First-principles data

Q: What does r²SCAN give for one nitrogen atom introduced into the amorphous Ta36Si14N50 structure (average over simulation cells, zero-point energy not included) (remark: not checked against measurements; the glass itself settled at a site, which makes this unsure; a cell of the glass isn't fully settled; a learned potential made the glass)?
A: The solution energy Es per dissolved atom at the energetically preferred site, from N2 gas is -1.80 eV.

Q: What does r²SCAN-D4/SMD//B3LYP-D4 with no outer waters give for aqueous complex formation ([Ni(H2O)6]^2+ + C7H4O3^2- = [Ni(C7H4O3)(H2O)4] + 2 H2O) (ligand, in any protonation state: salicylate) (remark: the same calculation in ωB97M-V/SMD missed its lab check; the method's mean absolute error on like measurements is 8.8 log units)?
A: The log10 of the association constant at 25 °C is 21.5.

Q: What does r²SCAN+rVV10 give for polar o-phase (Pca21) HfO2 containing uncompensated O vacancies at a site concentration of 1.56% (epitaxial (001) film, in-plane biaxial strain of +2%, Hf32O63 supercell)?
A: The average Bader charge of Hf is 2.70 e and the average Bader charge of O is -1.37 e.

Q: What does r²SCAN give for an O atom (bonded to 2 In and 1 Ga; 3.58 Å from the defect) at an O vacancy holding one H (charge +1; as H on metal; the missing O was bonded to 1 In and 2 Ga; nearest metals Ga at 2.1 Å, Ga at 2.5 Å, In at 3.1 Å, Ga at 3.2 Å and Ga at 3.6 Å) in amorphous ternary oxide containing indium and gallium in a mole ratio of 2 to 1 (remark: such values missed their lab check; a learned potential made the glass)?
A: The C_Q (e²qQ/h) of ¹⁷O is 4.11 MHz and the η (EFG) is 0.29.